Computed values

non-crystalline In-Ga oxide of metal composition In:Ga = 1:5, Ga atom (bonded to 4 O at 1.79 to 1.88 Å), pristine, quenched model 3 / r2SCAN with semicore states (remark: such values missed their lab check; a learned potential made the glass) / quadrupole interaction constant C_Q of the ⁷¹Ga nucleus: -14.0 MHz
Ga2O3 with an amorphous structure, Ga atom (bonded to 5 O; 3.28 Å from the defect) at an O vacancy holding one H (charge -1; as H on metal; the missing O was bonded to 3 Ga; nearest metals Ga at 1.7 Å, Ga at 1.7 Å, Ga at 2.0 Å, Ga at 3.3 Å and Ga at 3.3 Å) / LAK on r2SCAN geometries (remark: such values missed their lab check; a learned potential made the glass; metals trap two of the electrons) / quadrupole interaction constant C_Q of the ⁷¹Ga nucleus: -13.6 MHz
non-crystalline In-Ga oxide of metal composition In:Ga = 1:1, Ga atom (bonded to 4 O; 3.57 Å from the defect) at an O vacancy (charge 0; the missing O was bonded to 1 In and 2 Ga; nearest metals Ga at 1.5 Å, In at 1.6 Å, Ga at 2.6 Å, Ga at 3.3 Å and In at 3.4 Å) / r²SCAN (remark: such values missed their lab check; a learned potential made the glass) / quadrupole interaction constant C_Q of the ⁷¹Ga nucleus: -20.2 MHz / asymmetry parameter η of the electric field gradient tensor: 0.49
non-crystalline Ga-Zn oxide of metal composition Ga:Zn = 2:1, Ga atom (bonded to 4 O; 3.51 Å from the defect) at an O vacancy (charge 0; the missing O was bonded to 3 Ga; nearest metals Ga at 1.5 Å, Ga at 1.9 Å, Ga at 2.2 Å, Ga at 3.1 Å and Zn at 3.4 Å) / HSE06 on r2SCAN geometries (remark: such values missed their lab check; a learned potential made the glass; includes a lasting rearrangement of the glass) / quadrupole interaction constant C_Q of the ⁷¹Ga nucleus: -16.3 MHz